According to PBE, the (010) surface of GeSi2N4 in P21/m (7.4 Å film) (remark: doubtful: it includes the strain energy of another functional's geometry) has a surface formation energy of 2.40 J/m².
At the PBE level, the (100) face of tetragonal PNbS4 in #82 (d_slab = 11.3 Å) (remark: doubtful: the cells may differ in a second way, such as a distortion that only some of them made, so their differences needn't come from the stated change) shows a conduction band minimum below the vacuum level of 5.36 eV.
At the PBEsol+D3 level, the (010) surface of In2Al2PAs3 in Cm (6.1 Å film) (remark: doubtful: it includes the strain energy of another functional's geometry) shows a surface formation energy of 0.88 J/m².
According to HSEsol, Al substituting for Cr in a sheet of GeCrTe3 (x_Al = 25%) has an ionization potential of 5.41 eV.